Calculations on Sc on Hf's site next to interstitial Li in monoclinic HfO2 [P21/c] (charge 0) with DFT-r2SCAN (remark: such values missed their lab check) yield an initial-state O 1s binding-energy shift from the perfect crystal (mean over 2 atoms 1.7 Å from the defect's centre) of -0.19 eV, an initial-state O 1s binding-energy shift from the perfect crystal (one atom 1.8 Å from the defect's centre) of -0.12 eV, an initial-state O 1s binding-energy shift from the perfect crystal (one atom 2.4 Å from the defect's centre) of -0.26 eV, an initial-state O 1s binding-energy shift from the perfect crystal (one atom 2.8 Å from the defect's centre, the lower in value of 2 sorts there) of -0.09 eV, an initial-state O 1s binding-energy shift from the perfect crystal (mean over 2 atoms 2.8 Å from the defect's centre, the higher in value of 2 sorts there) of 0.15 eV and an initial-state O 1s binding-energy shift from the perfect crystal (one atom 2.9 Å from the defect's centre) of -0.05 eV.
Calculations on an O atom (neighbours Ga at 1.80 Å (which has 4 O), Ga at 1.89 Å (4 O), Zn at 1.98 Å (4 O)) in amorphous Ga-Zn mixed oxide with a molar Ga-to-Zn ratio of 1:2 (defect-free, melt-quenched sample 3, broadened by 1 eV, energy scale aligned to the experimental peak of ZnO) with r2SCAN with a full core hole (remark: not checked against measurements; a learned potential made the glass) yield a peak cross-section of the O K-edge absorption (1st of 2 peaks) of 1.22 Mb and a peak cross-section of the O K-edge absorption (2nd of 2 peaks) of 0.42 Mb.
With r2SCAN+rVV10, we obtain for an isolated Sb adatom on Pt(111) (remark: the program warned about an electronic state) a distance to the nearest Pt atom (at the easiest hop's saddle) of 2.51 Å, a height above the clean surface's outermost atom (at the easiest hop's saddle) of 1.98 Å, a Bader charge (at the easiest hop's saddle) of 0.78 e and a magnitude of its Hirshfeld spin moment (at the easiest hop's saddle) of 0.00 μB.
Calculations on the reaction CH2CHCH* → CHCHCH* + H* on Al-terminated NiAl(100) with RPBE//rev-vdW-DF2 yield an activation barrier from the adsorbed reactant of 0.88 eV.
With PBEsol (partly with r2SCAN force constants) + T-matrix and Boltzmann transport, we obtain for Mg on Ga's site in α-Ga2O3 [R-3c] (charge +1, no free-carrier scattering, 1e20 defects/cm³, averaged over directions) (remark: the same calculation in r2SCAN missed its lab check on dopants that give free carriers; the defect's scattering is probably a little low) a lattice thermal conductivity at 300 K (with only the defect's force-constant change) of 13.0 W/(m K).
Calculations on Re migration by the vacancy mechanism in RuSi [Pm-3m] (on Si's site, paired with a vacancy of Si) with DFT-r2SCAN (remark: this method missed its lab check; may not be converged with the cell's size) yield an activation energy of diffusion at a fixed vacancy concentration of 2.26 eV.
With PBE0-D3(BJ)//ωB97X-D3(BJ), we obtain for the gas-phase dissociative electron attachment e⁻ + Ru(CO)(tBu-dad) → Ru(CO) + tBu-dad⁻ (tBu-dad: 1,4-di-tert-butyl-1,4-diazabutadiene) (remark: not checked against measurements; a ground state's spin is unsure) a thermochemical threshold energy at 0 K of 2.47 eV.
With DFT-HSE06, we obtain for H interstitial near the m-ZrO2(001)/a-SiO2 interface (0.1 Å inside a-SiO2 from interface 1, coordinated by 1 O (q = +1) or by 1 Si and 1 Zr (q = -1)) (remark: one site in one model; this method missed its lab check) a transition level above valence band of monoclinic ZrO2 (+1/-1) of 4.47 eV, a transition level below conduction band of monoclinic ZrO2 (+1/-1) of 0.74 eV, a transition level above valence band of amorphous SiO2 (+1/-1) of 5.00 eV and a transition level below conduction band of amorphous SiO2 (+1/-1) of 2.47 eV.
With DFT-r2SCAN, we obtain for diffusion of the pair of substitutional Co and a vacancy on Si sites along the (131) twin boundary in C54 TiSi2 (axis convention a < b < c (shortest to longest)) (remark: not checked against measurements) a segregation energy from the same defect in bulk TiSi2 (negative if bound) of -2.15 eV.
Calculations on Pd at the Mo(110)/TiN(111) coincidence interface with Ti-terminated TiN (1 solute per 0.98 nm², 14:13 surface unit cell match, twist angle 0.8°, TiN strain 0.2% and -2.7%) with DFT-PBEsol (remark: the same calculation in r2SCAN missed its lab check; an idealized interface, with no sites tried inside the TiN) yield a Rice-Wang change in the work of separation per solute atom (negative if embrittling) (solute on the Mo fracture surface) of -0.46 eV.
With r2SCAN-D4/SMD//B3LYP-D4 with no outer waters, we obtain for the aqueous conversion of [Cu(C6H5O3)(H2O)4]⁺ (octahedral, doublet, ligand bound by 1 carbonyl O and 1 phenolic O) to [Cu(C6H5O3)(H2O)3]⁺ (square pyramidal, doublet, ligand bound by 1 carbonyl O and 1 phenolic O) (balanced by liquid water; ligand, in any protonation state: maltolate) (remark: not checked against measurements) a standard Gibbs energy change at 25 °C of -3.8 kJ/mol.
With DFT-r2SCAN, we obtain for an In atom (bonded to 5 O; 2.75 Å from the defect) at an O vacancy with one H 2.4 Å away (charge -1; as H on metal; the missing O was bonded to 2 In, 1 Ga and 1 Zn; the metals nearest to the vacant site are In at 1.7 Å, Ga at 1.9 Å, Zn at 2.3 Å, In at 2.6 Å and Zn at 3.4 Å) in amorphous In-Ga-Zn oxide (In:Ga:Zn = 1:3:6) (remark: not checked against measurements; a learned potential made the glass; it may ionize in a larger cell; metals trap two of the electrons, and in HSE06 such forms are almost never as stable as charge +1; without the cell's charged background, about 0.2 eV higher per unit of positive charge; with the core hole its sign may differ) an initial-state In 1s binding-energy shift (relative to its element's mean in the defect-free film) of -0.29 eV and an initial-state In 1s binding-energy shift (relative to the same atom without the defect) of -0.23 eV.
Calculations on vanadium (V, which isn't a vacancy) on Al's site in ScAl7N8 [Cm] (an ordered alloy, on the 2a site with 4 N neighbours at a mean 1.91 Å) with DD-RSH-CAM (remark: this method missed its lab check on levels) yield a zero phonon line (electron capture at charge +1) of 3.55 eV, a relaxation energy (electron capture at charge +1) of 0.92 eV, a mean phonon energy (electron capture at charge +1) of 94 meV, a lower bound on the Huang Rhys factor (electron capture at charge +1) of 9.8, a classical barrier to nonradiative capture (electron capture at charge +1) of 1.86 eV and an emission peak if radiative (electron capture at charge +1) of 2.62 eV.
Calculations on a Ga atom (bonded to 4 O; 3.85 Å from the defect) at an O vacancy (charge 0; the missing O was bonded to 2 In and 1 Zn; nearest metals In at 1.7 Å, In at 2.2 Å, Zn at 2.4 Å, In at 3.0 Å and In at 3.1 Å) in amorphous InGaZnO_x (In/Ga/Zn molar ratio 2/1/3) with LAK on r2SCAN geometries (remark: such values missed their lab check; a learned potential made the glass) yield a quadrupole coupling C_Q of ⁷¹Ga of 11.8 MHz.
With B2GP-PLYP-D3(BJ)//ωB97X-D3(BJ), we obtain for gaseous Mo(EtCp)2 (name: bis(ethylcyclopentadienyl)molybdenum) (remark: this method's mean absolute error is over its lab check's limit) an adiabatic electron affinity of 0.79 eV.
Calculations on an O atom (neighbours Ga at 1.93 Å (which has 4 O), Zn at 1.99 Å (3 O), Zn at 2.01 Å (4 O), Zn at 2.03 Å (4 O); 2.59 Å from the defect) at an O vacancy holding one H (charge -1; as H on metal; the missing O was bonded to 2 In and 2 Zn; nearest metals Zn at 1.9 Å, In at 2.1 Å, Zn at 2.7 Å, In at 3.0 Å and Ga at 3.2 Å) in amorphous InGaZnO_x (In/Ga/Zn molar ratio 1/1/2) with DFT-r2SCAN (remark: not checked against measurements; a learned potential made the glass; metals trap two of the electrons, and in HSE06 such forms are almost never as stable as charge +1; without the cell's charged background, about 0.2 eV higher per unit of positive charge; with the core hole its sign may differ) yield an initial-state O 1s binding-energy shift (relative to its element's mean in the defect-free film) of 0.88 eV and an initial-state O 1s binding-energy shift (relative to the same atom without the defect) of 0.42 eV.
Calculations on an interstitial O atom near the interface of SiO2 with GaN(1-100) (0.7 Å from interface 1 in the amorphous SiO2 layer, with 2 Ga and 1 Si nearest neighbors at charge +2 versus 1 Ga and 1 Si at charge -2) with DFT-HSE06 (remark: one site in one model; includes a wider rearrangement of the stack; the defect moves or rebonds away from this site; this method missed its lab check) yield an effective correlation energy U (charge +1) of 0.04 eV and an effective correlation energy U (charge 0) of 2.09 eV.
With r2SCAN+rVV10, we obtain for a ferroelectric o-phase (Pca21) ZrO2 (001) layer between two grounded W (110) contacts (8 cation planes thick, bcc W strained to fit the film, abrupt single-domain model, polarization counted from cubic fluorite, with 1/2 O added and 1/2 H added for each outermost cation at its top interface, polarized toward the top interface) (remark: not checked against measurements) an out-of-plane zero-field polarization of the structure in the film's middle (counted from cubic fluorite) of 51.1 μC/cm², an electric displacement field in the film's middle of 50.5 μC/cm², an out-of-plane strain in the film's middle (relative to the bulk at the same in-plane lattice) of 0.0 % and a mean out-of-plane polar cation-anion offset in the bulk of 0.29 Å.
Calculations on an excess Nb atom in non-crystalline Mo2C (geometry-optimized from the largest cavities, site average) with RPBE on r2SCAN geometries (remark: not checked against measurements; a learned potential made the glass) yield a solution energy (against bulk Nb) of 0.53 eV.
With r2SCAN molecular dynamics, we obtain for the recoil ejection of Cl from the surface of initially adsorbate-free Al(110) slab with Cl added at an areal density of 4.4 nm⁻² (single recoil event of 4.973 eV, outermost Cl knocked outward at 0° to the surface normal, 1 Cl-Al bond to the substrate, 0.90 nm² supercell at 0 K) a kinetic energy of the Cl along the normal (at 116.24 fs) of 0.70 eV.
Calculations on a carbon dopant on a gallium site (C_Ga) in tetragonal Al1 Ga1 Sb2 [No. 115] (ordered alloy) with DD-RSH-CAM (remark: this method missed its lab check on levels) yield an emission width at 300 K (hole capture at charge 0) of 0.19 eV.
With ωB97M-V/C-PCM//B3LYP-D4, we obtain for the Sc-O bond-breaking step in wet etching of Sc2O3 (modeled by the Sc(OH)F(H2O)-OSc(OH)2(H2O) cluster) by liquid water (3 extra explicit H2O, pure water, hydrolysis reaction) (remark: this method missed its lab check; the change with temperature is unreliable; the metal has fewer neighbors than in many solids, so may react far more easily than its film; the metal may hold too few waters; ωB97M-V's barriers on metals are below measured ones; forms with a further bridge, which can be much lower, were left out) a log10 of the Eyring rate per bond in s⁻¹ (80 °C, in pure water) of 6.5 and a log10 of the Eyring rate per bond in s⁻¹ (160 °C, in pure water) of 7.5.
With HSE06 on r2SCAN geometries, we obtain for an In atom (bonded to 6 O at 2.10 to 2.26 Å) in amorphous InGaZnO_x (In/Ga/Zn molar ratio 3/1/1) (defect-free, melt-quenched sample 7) (remark: such values missed their lab check, which had only other elements; a learned potential made the glass) a quadrupole coupling C_Q of ¹¹⁵In of 157 MHz.
Calculations on Al(CH3)2Cl* ⟶ Al(CH3)Cl* + CH3* on Al/Rh-terminated RhAl(110) with a CH2CHCH2 areal density of 3.0 per nm² (A = 1.01 nm²) with harmonic transition-state theory on optB88-vdW//rev-vdW-DF2 (remark: the same calculation in rev-vdW-DF2 missed its lab check on clean surfaces' barriers; the barrier may be too high, as the path starts above the reactants' lowest state; may be too fast, as any rise to the separated fragments isn't counted) yield a log10 of the forward rate constant in s⁻¹ (200 °C) of 2.8, a log10 of the forward rate constant in s⁻¹ (300 °C) of 4.4, a log10 of the forward rate constant in s⁻¹ (400 °C) of 5.5 and a log10 of the reaction probability per collision from the gas (300 °C, if the layer doesn't block it) of -1.3.
With DFT-HSE06, we obtain for an iron dopant on a germanium site (Fe_Ge) in tetragonal GeO2 (charge -1, spin 5/2, about D2h symmetry, nucleus: Fe with 6 O at 1.96 to 1.99 Å, part of the defect and with the most spin) (remark: transition-metal guests' couplings missed their lab check; the orbital term is left out, and may be large) an isotropic ⁵⁷Fe hyperfine coupling a of -20.7 MHz and an axial ⁵⁷Fe hyperfine coupling b (A∥ = a + 2b) of -0.05 MHz.
With r2SCAN+rVV10, we obtain for a wurtzite AlN(0001) film sandwiched between two Pt(111) electrodes under short-circuit boundary conditions (8 cation planes thick, fcc Pt strained to fit the film, abrupt single-domain model, with 1/3 H added for each outermost cation at its top interface, polarized toward the top interface) (remark: not checked against measurements; an electrode reconstructed) an out-of-plane polarization in the film's middle as a share of the bulk's of 100 %.
With DFT-r2SCAN, we obtain for an O atom (neighbours Zn at 1.98 Å (which has 4 O), Zn at 2.02 Å (4 O), In at 2.18 Å (5 O), In at 2.34 Å (5 O); 2.62 Å from the defect) at an O vacancy holding one H (charge +1; as H on metal; the missing O was bonded to 2 In and 1 Zn; nearest metals Zn at 2.0 Å, In at 2.1 Å, In at 2.5 Å, Zn at 2.8 Å and Zn at 3.2 Å) in amorphous In-Zn mixed oxide with a molar In-to-Zn ratio of 1:5 (remark: such values missed their lab check; a learned potential made the glass; the sign means little, as η is near 1) a quadrupole coupling C_Q of ¹⁷O of -2.32 MHz and a field-gradient asymmetry η of 0.87.
With one-shot HSE06 on r2SCAN+rVV10 orbitals and geometries, we obtain for an unsupported 6-cation-layer Hf0.5Zr0.5O2 (001) slab cleaved from the monoclinic P21/c phase (Hf and Zr on alternating planes, 2×1 lateral cell, bare faces, 2 In_Hf + 1 V_O in each 53 Å² cell, dopants in the first subsurface cation plane of the face that had the lower vacuum level prior to doping) (remark: not checked against measurements; includes a lasting rearrangement of the host; the k-mesh can miss a band edge) an ionisation energy (face with the higher vacuum level before doping) of 8.78 eV, an ionisation energy (face with the lower vacuum level before doping) of 8.66 eV, an electron affinity (face with the higher vacuum level before doping) of 4.05 eV, an electron affinity (face with the lower vacuum level before doping) of 3.93 eV and a calculated band gap (counting any surface states) of 4.73 eV.
With HSE06 on r2SCAN geometries, we obtain for α-Ga2O3 (R-3c) with Sn on 6.25% of the Ga sites (2.6×10²¹ cm⁻³) (periodic array of neutral dopants, at the undoped r2SCAN lattice, no spin-orbit coupling) (remark: this method missed its lab check) a calculated change in the band gap (undoped host with as many electrons in jellium) of -0.249 eV, an optical effective mass (undoped host with as many electrons in jellium) of 0.492 m_e and a unscreened plasma energy (undoped host with as many electrons in jellium) of 2.70 eV.
With r2SCAN+rVV10, we obtain for a surface Cu atom (bonded to 9 Cu, and to I of the adsorbate; 0.1 Å above the adsorbate-free surface's top heavy atom) beside intact adsorbed HI on bare Cu(111) (coverage 1.14 per nm²) (remark: at best metastable, as a reacted form is lower) a shortest bond length Cu-Cu of 2.53 Å, a longest bond length Cu-Cu of 2.54 Å and a bond length Cu-I (to the adsorbate) of 2.73 Å.
With HSE06 on r2SCAN geometries, we obtain for a Ga atom (bonded to 4 O; 3.77 Å from the defect) at an O vacancy holding one H (charge -1; as H on metal; the missing O was bonded to 3 Ga; nearest metals Ga at 1.8 Å, Ga at 1.8 Å, Ga at 2.0 Å, Ga at 3.3 Å and Ga at 3.6 Å) in amorphous In-Ga oxide (In:Ga = 1:5) (remark: such values missed their lab check; a learned potential made the glass; metals trap two of the electrons, and in HSE06 such forms are almost never as stable as charge +1) a quadrupole coupling C_Q of ⁷¹Ga of 22.5 MHz.
Calculations on an O atom (bonded to 3 In; 3.03 Å from the defect) at an O vacancy holding two H (charge 0; as two H on metals; the missing O was bonded to 2 In and 2 Ga; nearest metals Ga at 2.2 Å, Ga at 2.2 Å, In at 2.3 Å, In at 2.8 Å and In at 3.4 Å) in amorphous In-Ga mixed oxide with a molar In-to-Ga ratio of 1:1 with DFT-r2SCAN (remark: such values missed their lab check; a learned potential made the glass) yield a quadrupole coupling C_Q of ¹⁷O of 4.84 MHz and a field-gradient asymmetry η of 0.35.